DFT results

When an O atom (bonded to 3 In and 1 Zn; 3.17 Å from the defect) at an O vacancy (charge 0; the missing O was bonded to 1 In, 1 Ga and 1 Zn; nearest metals In at 1.6 Å, Ga at 1.7 Å, Zn at 2.2 Å, Zn at 3.0 Å and Ga at 3.6 Å) in amorphous InGaZnO4 (a-InGaZnO4) is calculated with DFT (r2SCAN) (remark: such values missed their lab check; a learned potential made the glass), the oxygen-17 quadrupolar coupling C_Q is -2.73 MHz and the ηQ is 0.66. When an O atom (bonded to 1 In, 1 Ga and 2 Zn at 1.82 to 2.26 Å) in amorphous In-Ga-Zn-O (In:Ga:Zn = 4:2:3) (defect-free, quenched sample 6) is calculated with DFT (r2SCAN) (remark: such values missed their lab check; a learned potential made the glass), the oxygen-17 quadrupolar coupling C_Q is 1.89 MHz and the ηQ is 0.84.